PBE run on Hf4Zr2Ni3Pt3Ge6 in Pmm2 (remark: doubtful: it includes the strain energy of another functional's geometry) finished: enthalpy of mixing ΔH_mix from the P-4m2 end members Zr2NiPtGe2 and Hf2NiPtGe2 = -4.124 meV/atom